DFT results

transition-state theory on r2SCAN+rVV10 predicts that a single Co adatom at an A step (with a square microfacet) of Ag(111) (remark: this method missed its lab check on barriers) has a rate constant k(25 °C) per path for hops along the step's lower edge of 990000 s⁻¹, a rate constant k(100 °C) per path for hops along the step's lower edge of 2.1e+07 s⁻¹, a rate constant k(250 °C) per path for hops along the step's lower edge of 6.8e+08 s⁻¹ and a rate constant k(400 °C) per path for hops along the step's lower edge of 4.7e+09 s⁻¹.

transition-state theory on RPBE with PBEsol's prefactor predicts that the isolated Fe adatom on Ru(0001) at an A step (square microfacet) (remark: the same calculation in r2SCAN+rVV10 missed its lab check on barriers) has a rate constant k(25 °C) per path for hops along the step's lower edge of 81 s⁻¹, a rate constant k(100 °C) per path for hops along the step's lower edge of 13000 s⁻¹, a rate constant k(250 °C) per path for hops along the step's lower edge of 3.9e+06 s⁻¹ and a rate constant k(400 °C) per path for hops along the step's lower edge of 9.6e+07 s⁻¹.

transition-state theory on r2SCAN+rVV10 with PBEsol's prefactor predicts that a single In adatom at a B step (with a triangular microfacet) of Hf(0001) (remark: this method missed its lab check on barriers; the slab's magnetism may be an artefact) has a rate constant k(25 °C) per path for hops along the step's lower edge of 260000 s⁻¹, a rate constant k(100 °C) per path for hops along the step's lower edge of 6e+06 s⁻¹, a rate constant k(250 °C) per path for hops along the step's lower edge of 2.1e+08 s⁻¹ and a rate constant k(400 °C) per path for hops along the step's lower edge of 1.5e+09 s⁻¹.

transition-state theory on RPBE predicts that the isolated Pt adatom on Zn(0001) at an A step (square microfacet) (remark: the same calculation in r2SCAN+rVV10 missed its lab check on barriers; the adatom is metastable, as it's lower once it enters or rearranges the surface; probably depends on the cell's size; the prefactor is assumed, and may be tenfold off) has a rate constant k(25 °C) per path for hops along the step's lower edge of 9.7e+10 s⁻¹ and a rate constant k(100 °C) per path for hops along the step's lower edge of 2.8e+11 s⁻¹.

transition-state theory on RPBE with r2SCAN+rVV10's prefactor gives a single Co adatom at an A step (with a square microfacet) of Ir(111) (remark: the same calculation in r2SCAN+rVV10 missed its lab check on barriers) a rate constant k(25 °C) per path for hops along the step's lower edge of 0.058 s⁻¹, a rate constant k(100 °C) per path for hops along the step's lower edge of 40 s⁻¹, a rate constant k(250 °C) per path for hops along the step's lower edge of 69000 s⁻¹ and a rate constant k(400 °C) per path for hops along the step's lower edge of 4.3e+06 s⁻¹.